DFT results

1. AuIr2Ti2 in #127: r²SCAN first-neighbor distance r(Ti–Ir) 2.58 angstrom, first-neighbor distance r(Ir–Au) 2.85 angstrom
2. V4OF11 in #1: r2SCAN+U electron effective mass 34.00 mₑ
3. PtSc3N in #62: r²SCAN interband part of Im ε(ω) at a photon energy of 3 eV 9.8, interband part of Im ε(ω) at a photon energy of 5 eV 8.5
4. Mn2V3 in #123: r²SCAN ΔHf -0.17 eV/atom
5. Mo5Ta6Si in #71: r²SCAN interband part of Im ε(ω) at a photon energy of 0.5 eV 77, interband part of Im ε(ω) at a photon energy of 0.75 eV 56, interband part of Im ε(ω) at a photon energy of 1 eV 41, interband part of Im ε(ω) at a photon energy of 1.25 eV 38, interband part of Im ε(ω) at a photon energy of 1.5 eV 38, interband part of Im ε(ω) at a photon energy of 2 eV 29
6. C32H18F4 in #2: r2SCAN+rVV10 shifted to the HSE06 gap refractive index n at 46° from [010] (λ = 589 nm) 1.59, principal refractive index at 589 nm (axis inclined 35° to c) 1.99, principal refractive index at 589 nm (43° from a) 2.69
7. MgAlB4 in P6/mmm: r²SCAN C11 567 GPa, C12 73.0 GPa, C13 -10.3 GPa, C33 409 GPa, C44 61.6 GPa
8. C8H16Cl2S2Se in #15: r2SCAN+rVV10 bulk modulus divided by modulus of rigidity 1.97, vl 3.55 km/s, speed of sound (transverse waves) 1.95 km/s, vm 2.17 km/s, characteristic Debye temperature Θ 299 K, κL,min 0.88 W m⁻¹ K⁻¹
9. Sr3Pd2Ge4 in C2/m: r²SCAN avg. Bader charge (Sr) 1.42 e, avg. Bader charge (Pd) -0.94 e, avg. Bader charge (Ge) -0.59 e
10. WFeCa2O6 in #2: r2SCAN+U electron effective mass 2.40 mₑ
11. CuZn3O9P2 in #12: HSE maximum absolute site-projected moment within Cu spheres 0.80 μ_B
12. Y2MgZn16 in R3m: r²SCAN ε1 at 633 nm 1.6, ε″(633 nm) 30